{"compound": "monoclinic Al2La2Se3S", "space_group": "No. 6", "method": "HISS", "transverse speed of sound in a polycrystal [km/s]": 2.820, "elastic Debye temperature [K]": 323.5}
{"compound": "tetragonal ZnCdS2", "space_group": "No. 115", "system": "at a pressure of 0.5 GPa", "method": "DFT-r2SCAN", "volume [Å³/atom]": 22.2}
{"compound": "monoclinic Bi3SbTe6", "space_group": "No. 6", "method": "r2SCAN+D3(BJ)", "mean distance from Sb to its 6 nearest neighbours [Å]": 3.101, "mean distance from Bi to its 6 nearest neighbours [Å]": 3.151}
{"compound": "orthorhombic Zn5Ti", "space_group": "No. 65", "system": "same cell size and shape as HfZn5", "method": "PBEsol+DMFT", "largest lasting moment of a d shell in the paramagnet [μB]": 0.460, "largest instantaneous moment of a d shell [μB]": 1.835, "mass enhancement of the quasiparticles": 1.310}
{"compound": "SnGe2O6", "space_group": "P-31m", "method": "WC", "calculated band gap [eV]": 1.31}
{"compound": "monoclinic Zn3Hg3SeS3Te2", "space_group": "No. 8", "method": "DFT-r2SCAN", "hole mass (harmonic mean over directions) [m_e]": 0.148, "highest zone-centre vibration of the computed cell [cm⁻¹]": 296.5, "energy of mixing from Hg3Zn3Se4Te2 and Hg3Zn3S4Te2 in the Cm structure [meV/atom]": -0.087}
{"compound": "α-Ta2C", "space_group": "No. 164", "system": "(11-20) biaxial strain, ε = +1.6%", "method": "DFT (LDA)", "density of states within about 0.2 eV of the Fermi level [states/eV per atom]": 0.240, "energy relative to the unstrained cell [meV/atom]": 11.74, "mean in-plane stress, positive in tension [GPa]": 8.500}
{"compound": "monoclinic AlLuCl6", "space_group": "No. 5", "method": "HSE06+D3", "density [g/cm³]": 3.235, "mean distance to the nearest neighbour [Å]": 2.364, "lattice constant a [Å]": 6.372, "lattice constant b [Å]": 11.04, "lattice constant c [Å]": 6.414, "β of the conventional cell [°]": 109.3}
{"compound": "trigonal PbSi2CGe2", "space_group": "No. 156", "method": "HISS", "elastic constant C33 [GPa]": 218.6, "elastic constant C44 [GPa]": 57.53, "Poisson's ratio (Hill average)": 0.208, "longitudinal speed of sound in a polycrystal [km/s]": 5.620, "transverse speed of sound in a polycrystal [km/s]": 3.413, "elastic Debye temperature [K]": 414.8}
{"compound": "monoclinic Ra2Rb2SO2", "space_group": "No. 12", "method": "r2SCANh", "volume [Å³/atom]": 32.3}
{"compound": "hexagonal Al2In3Ti3", "space_group": "No. 189", "method": "optB88-vdW", "density of states within about 0.2 eV of the Fermi level [states/eV per atom]": 0.857}
{"compound": "tetragonal Ga4InP2As3", "space_group": "No. 119", "method": "DFT-HSE06", "calculated band gap [eV]": 1.51}
{"compound": "triclinic BiLi2RbBr3Cl3", "space_group": "No. 1", "system": "(100) biaxial strain, ε = -0.5%", "method": "DFT-PBEsol", "volume [Å³/atom]": 31.2}
{"compound": "monoclinic CdZn3Pb2O6", "space_group": "No. 5", "method": "evGW0@r2SCAN", "calculated band gap [eV]": 2.43}
{"compound": "orthorhombic AuS2Br", "space_group": "No. 20", "method": "r2SCAN+D4", "remark": "doubtful", "mean electronic relative permittivity": 7.658, "long-wavelength refractive index (mean over directions)": 2.767}
{"compound": "trigonal CuSrO6I", "space_group": "No. 149", "system": "+1.5% uniaxial strain parallel to [1-100]", "method": "DFT-HSE06", "largest spin moment on one atom [μB]": 1.092}